Computed values

| compound | system | theory | result |
|---|---|---|---|
| reactant-side complex (gas-phase ligand exchange, ZnCl2 + AlH(CH3)2 → ZnHCl + Al(CH3)2Cl) | 2S+1 = 1 | ωB97X-D3(BJ) | Al-Cl bond distance (bond that forms during the reaction) 2.29 Å; Mayer bond order for the aluminum–chlorine bond established in the course of the reaction 0.58 |
| intermediate minimum on the potential energy surface for the gas-phase ligand exchange Al(CH3)2Cl + AlI3 → Al(CH3)2I + AlClI2 | singlet state, after bond formation but before bond cleavage | ωB97X-D3(BJ) | Al–Cl distance (bond broken in the reaction) 2.33 Å; Al-Cl Mayer bond order (bond broken by the reaction) 0.58; Al–I distance (bond broken in the reaction) 2.58 Å; Al-I Mayer bond order (bond broken by the reaction) 0.79; Al-I bond distance (bond that forms during the reaction) 2.67 Å; Mayer bond order for the aluminum–iodine bond established in the course of the reaction 0.58 |
| reactant-side complex (gas-phase ligand exchange, ScCl3 + Al(CH3)3 → Sc(CH3)Cl2 + Al(CH3)2Cl) | 2S+1 = 1 | ωB97X-D3(BJ) | Al-Cl bond distance (bond that forms during the reaction) 5.30 Å; Mayer bond order for the aluminum–chlorine bond established in the course of the reaction 0.00 |
| gaseous AlCl2(OCH2CF3)⁺ | doublet, cation of: dichloro(2,2,2-trifluoroethoxo)aluminium | ωB97X-D3(BJ) | center–ligand internuclear distance R(Al–Cl) 2.032 Å; d(Al–O) 1.923 Å; bond angle ∠(Cl–Al–Cl) 140 degrees; smallest angle subtended at aluminum by its chlorine and oxygen neighbours 102 degrees; largest Cl–Al–O bond angle 108 degrees |
| transition state of the gas-phase ligand exchange MoO2Cl2 + Al(N(CH3)2)3 → MoO2(N(CH3)2)Cl + Al(N(CH3)2)2Cl | step 1 of 2 on the singlet surface | ωB97X-D3(BJ) | Al-Cl bond distance (bond that forms during the reaction) 3.29 Å; Mayer bond order for the aluminum–chlorine bond established in the course of the reaction 0.05 |
| vapor-phase conversion of AlCl3 to Al(N(CH3)2)Cl2 by ligand exchange with SiH3N(CH3)2 (byproduct SiH3Cl) | - | ωB97X-D3(BJ) | R_Al–Cl (reacting bond in reactant 1) 2.07 Å; Al-Cl Mayer BO (reacting bond, reactant 1) 1.27; Hirshfeld stockholder charge of the first reactant's aluminum atom 0.54 e; separation between the Si and N atoms of the second reactant's reacting bond 1.72 Å; Mayer bond order (MBO) of the reactive Si–N bond in the second reactant 1.11; Hirshfeld charge on Si in the second reactant 0.34 e |
| gas-phase InCl3 + Al(C2H5)3 ligand-exchange product complex before dissociation into In(C2H5)Cl2 and Al(C2H5)2Cl | 2S+1 = 1 | ωB97X-D3(BJ) | Al-Cl bond distance (bond that forms during the reaction) 2.30 Å; Mayer bond order for the aluminum–chlorine bond established in the course of the reaction 0.67 |
| transition structure for formation of Ti(C2H5)Cl3 and Al(C2H5)2Cl via gas-phase ligand exchange of TiCl4 with Al(C2H5)3 | step 2 of 2 on the singlet surface | ωB97X-D3(BJ) | Al-Cl bond distance (bond that forms during the reaction) 2.16 Å; Mayer bond order for the aluminum–chlorine bond established in the course of the reaction 0.92 |